| crystal | symmetry | case | lab value | functional | remark | (+/0) donor level above the valence band [eV] | (+/0) donor level below the conduction band [eV] |
|---|---|---|---|---|---|---|---|
| zincblende ZnS | #216 | Al_Zn | ZnS (zinc blende, F-43m): defect level below the conduction band 0.18 eV (single crystal, for Al, donor, heavily doped, carrier density vs temperature) | DD-RSH-CAM + a hydrogenic model with r2SCAN's band mass | this method missed its lab check | 4.06 | 0.04 |